Q: What does DFT (PBEsol) give for anatase titanium dioxide in I41/amd?
A: The energy per atom referenced to the Pbca structure is -6.96 meV per atom.

Q: What does PBE+D3(BJ) give for ordered W0.5Mo0.5SSe in Pm (remark: doubtful)?
A: The electron effective mass is 0.57 m0.